{"formula": "cubic NiCo3", "sg": "Pm-3m", "xc": "r²SCAN", "heat of formation [eV per atom]": -0.01}
{"formula": "orthorhombic HfSi3", "sg": "Cmcm", "xc": "r²SCAN", "heat of formation [eV per atom]": -0.31}
{"formula": "trigonal Ce2O2Se (cerium oxyselenide)", "sg": "P-3m1", "xc": "r²SCAN", "heat of formation [eV per atom]": -3.32}
{"formula": "TaNbN2", "sg": "P-6m2", "xc": "r²SCAN", "heat of formation [eV per atom]": -1.33}
{"formula": "tetragonal Ga2AgLiTe4", "sg": "I-42m", "xc": "r2SCAN+rVV10", "heat of formation [eV per atom]": -0.48}
{"formula": "cubic CdTi3N", "sg": "Pm-3m", "xc": "r²SCAN", "heat of formation [eV per atom]": -0.90}
{"formula": "orthorhombic CdTeO3 (cadmium tellurite)", "sg": "Pbca", "xc": "r2SCAN+rVV10", "heat of formation [eV per atom]": -1.26, "experimental value": "CdTeO3 (amorphous): formation enthalpy = -618 kJ/mol"}
{"formula": "orthorhombic Ge13Se3", "sg": "Cmcm", "xc": "HSE06", "heat of formation [eV per atom]": -0.07}